crystal & symmetry & case & method & result \\
\hline
triclinic ordered RuAl0.75In2.25 & #1 & under biaxial strain of +2.4% in the (001) plane & r²SCAN & longest distance from In to its first shell of neighbours 3.369 Å; strain normal to the (001) plane -1.808 % \\
monoclinic Cu2In2MgS5 & #8 & under biaxial strain of +1.5% in the (010) plane & r²SCAN & longest distance from In to its first shell of neighbours 2.539 Å; strain normal to the (010) plane -1.166 % \\
monoclinic AuInPd4 & #12 & at 3 GPa & r²SCAN & longest distance from In to its first shell of neighbours 2.866 Å; change in volume -1.750 % \\
monoclinic InN6ScW2 & #6 & under biaxial strain of -1% in the (100) plane & HSE & longest distance from In to its first shell of neighbours 2.465 Å; strain normal to the (100) plane 1.170 % \\
ZnPt2In & Pmm2 & - & r²SCAN & longest distance from In to its first shell of neighbours 3.072 Å \\
orthorhombic AsGaIn4Sb4 & #44 & at 6 GPa & r²SCAN & longest distance from In to its first shell of neighbours 2.730 Å; change in volume -9.531 % \\
monoclinic Al3AsInSb3 & #8 & under biaxial strain of +2% in the (001) plane & HSE & longest distance from In to its first shell of neighbours 2.836 Å; strain normal to the (001) plane -1.555 % \\
La3In2 & Immm & -2.4% biaxial strain in the (010) plane & r²SCAN & longest distance from In to its first shell of neighbours 3.472 Å; strain normal to the (010) plane 1.794 % \\
orthorhombic As4GaIn4P & #44 & - & r²SCAN & longest distance from In to its first shell of neighbours 2.630 Å \\
orthorhombic AsIn4PSb2 & #25 & at 1.5 GPa & r²SCAN & longest distance from In to its first shell of neighbours 2.777 Å; change in volume -2.679 % \\
monoclinic AsGaIn3P3 & #8 & under biaxial strain of +1.2% in the (001) plane & HSE & longest distance from In to its first shell of neighbours 2.635 Å; strain normal to the (001) plane -0.985 % \\
Hf3TiIn & Imm2 & +2% uniaxial strain along [100] & r²SCAN & longest distance from In to its first shell of neighbours 3.322 Å; mean transverse strain -0.843 % \\
wolframite-type indium vanadate & - & under biaxial strain of +0.75% in the (100) plane & r²SCAN & longest distance from In to its first shell of neighbours 2.302 Å; strain normal to the (100) plane -0.711 % \\
AuInTe4 & C2/m & -1.5% biaxial strain in the (001) plane & GGA-PBEsol & longest distance from In to its first shell of neighbours 2.995 Å; strain normal to the (001) plane 1.287 % \\
monoclinic AlAs2GaIn2Sb2 & #6 & under biaxial strain of -3% in the (001) plane & r²SCAN & longest distance from In to its first shell of neighbours 2.771 Å; strain normal to the (001) plane 2.211 % \\
monoclinic Al2InN4Sc & #12 & under biaxial strain of -0.8% in the (100) plane & r²SCAN & longest distance from In to its first shell of neighbours 2.263 Å; strain normal to the (100) plane 0.277 % \\
orthorhombic As3GaIn3Sb & #38 & under biaxial strain of +2.4% in the (100) plane & r²SCAN & longest distance from In to its first shell of neighbours 2.849 Å; strain normal to the (100) plane -1.368 % \\
orthorhombic AsGa2In3P4 & #44 & under biaxial strain of -0.5% in the (001) plane & HSE & longest distance from In to its first shell of neighbours 2.600 Å; strain normal to the (001) plane 0.482 % \\
CuInSSe & I212121 & - & r²SCAN & longest distance from In to its first shell of neighbours 2.596 Å \\
orthorhombic Al2In3P4Sb & #44 & - & HSE & longest distance from In to its first shell of neighbours 2.751 Å \\
orthorhombic ordered In0.5Al0.5N & #26 & under biaxial strain of -1.6% in the (010) plane & r²SCAN & longest distance from In to its first shell of neighbours 2.170 Å; strain normal to the (010) plane 1.229 % \\
orthorhombic YInO3 (yttrium indium oxide) & #62 & under biaxial strain of +1.6% in the (010) plane & r²SCAN & longest distance from In to its first shell of neighbours 2.186 Å; strain normal to the (010) plane -2.127 % \\
In2GaAlAs3P & Cm & -1% biaxial strain in the (001) plane & HSE & longest distance from In to its first shell of neighbours 2.652 Å; strain normal to the (001) plane 0.803 % \\
wolframite-type indium tantalate & - & under biaxial strain of -0.5% in the (001) plane & HSE & longest distance from In to its first shell of neighbours 2.220 Å; strain normal to the (001) plane 0.442 % \\
Al2InGa2As5 & Cm & -1.2% biaxial strain in the (010) plane & HSE & longest distance from In to its first shell of neighbours 2.610 Å; strain normal to the (010) plane 0.727 % \\
monoclinic Al4GaInN3P3 & #8 & -1.5% strain applied along the [100] axis & r²SCAN & longest distance from In to its first shell of neighbours 2.513 Å; mean transverse strain 0.409 % \\
orthorhombic Al3AsInP3 & #25 & under biaxial strain of -0.75% in the (001) plane & r²SCAN & longest distance from In to its first shell of neighbours 2.527 Å; strain normal to the (001) plane 0.751 % \\
orthorhombic FeGaInMn & #47 & under biaxial strain of -3% in the (010) plane & r²SCAN & longest distance from In to its first shell of neighbours 2.810 Å; strain normal to the (010) plane 2.134 % \\
monoclinic In4Sn & #12 & under biaxial strain of +0.75% in the (001) plane & r²SCAN & longest distance from In to its first shell of neighbours 3.751 Å; strain normal to the (001) plane -0.517 % \\
orthorhombic Al4Ga3InLa2 & #38 & +1.6% strain applied along the [001] axis & r²SCAN & longest distance from In to its first shell of neighbours 2.758 Å; mean transverse strain -0.612 % \\
monoclinic AgBiIn2NiSb & #5 & at 4 GPa & r²SCAN & longest distance from In to its first shell of neighbours 3.733 Å; change in volume -4.886 % \\
In4BSb5 & Imm2 & +0.5% biaxial strain in the (001) plane & r²SCAN & longest distance from In to its first shell of neighbours 2.850 Å; strain normal to the (001) plane -0.490 % \\